Formula; Case; Theory; Remark; Result
OSG network (SiCOH) of composition Si22C22O33H66 with as many CH3 groups as silicon atoms; one Kr atom, diffusion bottleneck in a single cell, its center 1.68 Å from the closest atom of the guest-free glass, closest contact d(Kr–H) = 2.71 Å; r2SCAN+rVV10; "the glass is a bond-switching model; the gas only turns or shifts at the saddle; the top is approximate, as no saddle converged"; "length of the activated jump 0.1 Å; largest net atomic displacement in the glass network on barrier crossing 1.8 Å; activation energy for that single hop out of the shallower well (coarser computational settings) 0.31 eV; hopping barrier for that one jump from its deeper minimum, using coarser settings 0.31 eV"
amorphous In-Ga-Zn oxide (In:Ga:Zn = 1:1:2); O atom (bonded to 2 Ga and 2 Zn at 1.96 to 2.07 Å), defect-free, quenched sample 7; HSE06 on r2SCAN geometries; "such values missed their lab check; a learned potential made the glass"; NQCC C_Q for ¹⁷O 3.49 MHz